First-principles data

orthorhombic CoPd4In in Cmmm, orthorhombic; DFT-r2SCAN; B_0 161 GPa
orthorhombic VNi5 in Cmmm, orthorhombic, uniaxial strain ε = +3% along [001]; DFT-r2SCAN; cell parameter a 3.467 Å; cell parameter along the b axis 10.29 Å; c 3.639 Å; ρ 8.806 g/cm³; mean nearest-neighbour distance 2.424 Å; shortest Ni–X distance (X in the first shell) 2.412 Å
rhombohedral Zn2Hg2SSe3 in R3m, rhombohedral; PET-OMat-S (machine-learned potential); E_f -0.43 eV/atom
cubic perovskite LaCuO3, at 16 gigapascals; GW (G₀W₀@PBEsol); electronic DOS in a window of about ±0.2 eV centered on the Fermi energy 0.194 states/eV per atom